DFT results

clean bixbyite Y2O3(111) surface, surface Y atom (bonded to 5 O, and to O of the adsorbate; 0.8 Å below the adsorbate-free surface's top heavy atom; one of 2 alike) beside reacted MeOH (split into CH3O (on Y) and H (on O)), surface coverage 0.52 nm⁻² by HSE06 ΔSCF on r²SCAN+rVV10 geometries (remark: its lab check passed, but had no case like this; other products may be lower; less sure for a transition metal in a compound) → ΔBE(Y 3d5/2) vs. the substrate peak 0.31 eV